Computed values

| Crystal | Space group | System | Functional | Result |
|---|---|---|---|---|
| LaSbS | Pmmn | on the lattice of LaAsS | vdW-DF3-opt2 | calculated band gap 0.00 eV |
| Ni3AuCu2Sn2 | Amm2 | +3% uniaxial strain along [001] | PBEsol | calculated band gap 0.00 eV |
| CoV | P4/nmm | - | PBEsol | volume 11.5 Å³ per atom |
| Al$_{3}$CoRh$_{2}$ | P4/mmm | - | r2SCAN | density of states within about 0.2 eV of the Fermi level 0.238 states/eV per atom; spin polarisation near the Fermi level 43.45 %; largest spin moment on one atom 0.667 μB |
| MnPt$_{6}$Co$_{4}$Fe | Pmm2 | - | PBEsol | density of states within about 0.4 eV of the Fermi level 1.091 states/eV per atom; spin polarisation near the Fermi level -39.58 %; largest spin moment on one atom 3.397 μB |
| ZnNbVO6 | Cm | +2% uniaxial strain along [100] | M08-HX | calculated band gap 7.42 eV |
| Al$_{3}$Ga$_{4}$NP$_{6}$ | R3m | - | PBEsol | volume 18.8 Å³ per atom |
| Fe2Pt | P-3m1 | at 20 GPa | r2SCAN | volume 12.3 Å³ per atom |